Calculated properties

Within r2SCAN meta-GGA, the (0001) surface of TiAuAl (P63/mmc) is found to have a r²SCAN ΔE_ads(H) of -0.449 eV. a (100)-oriented NaCl-type HfC surface was studied in r2SCAN meta-GGA, where its r²SCAN ΔE_ads(H) equals -0.52 eV, its r2SCAN Ead(CH3) equals 0.51 eV and its r2SCAN adsorption energy of H relative to that of CH3 equals -1.03 eV. a (201)-oriented tetragonal Ho-Pd-In compound Ho2Pd2In surface (P4/mbm) was studied in r2SCAN meta-GGA, where its r²SCAN ΔE_ads(H) equals -0.61 eV, its r2SCAN Ead(OOH) equals 1.674 eV and its r2SCAN adsorption energy of H relative to that of OOH equals -2.29 eV. The (10-10) surface of Ti3GeN2 (P63/mmc) was studied in r2SCAN meta-GGA, where its r²SCAN ΔE_ads(H) equals -0.05 eV.